Simulation summary

La2FeIrO6 [P21/c] by r2SCAN+U → volume per atom 12.5 Å³ per atom